Calculated properties

r2SCAN on r2SCAN+rVV10 geometries run on 180° domain wall on the (100) plane in tetragonal PbTi₀.₆₆₇Zr₀.₃₃₃O₃, one random arrangement of 180 sites (remark: not checked against measurements; the walls aren't all flat; the path didn't fully converge) finished: mean domain-wall motion barrier (rigid planar wall, one step) = 53 mJ/m²
r2SCAN-D4//ωB97X-D3(BJ) run on gas-phase DEA reaction GeCl₃(NSi₂H₆) + e⁻ → GeCl₂(NSi₂H₆) + Cl⁻ (remark: not checked against measurements) finished: thermochemical onset at 0 K = 0.22 eV